1. decomposition of surface-bound Ru(C₂H₅)Cl₃ to surface-bound Ru(C₂H₄)Cl₃ and hydrogen adatom on Ru(0001): harmonic transition-state theory on RPBE//rev-vdW-DF2 log₁₀ of the forward rate constant kf (s⁻¹) at 200 °C 4.9, log₁₀ of the forward rate constant kf (s⁻¹) at 300 °C 6.3, log₁₀ of the forward rate constant kf (s⁻¹) at 400 °C 7.3, log10 of the reverse rate coefficient in s⁻¹ per surface site at 300 °C, for unit coverages of the reacting species 4.6
2. decomposition of surface-bound BF₂ to surface-bound BF and fluorine adatom on Mo(110): harmonic transition-state theory on r²SCAN+rVV10//rev-vdW-DF2 (remark: the same calculation in rev-vdW-DF2 missed its lab check on barriers) log₁₀ of the forward rate constant kf (s⁻¹) at 200 °C 9.7, log₁₀ of the forward rate constant kf (s⁻¹) at 300 °C 10.2, log₁₀ of the forward rate constant kf (s⁻¹) at 400 °C 10.5, log10 of the reverse rate coefficient in s⁻¹ per surface site at 300 °C, for unit coverages of the reacting species 5.0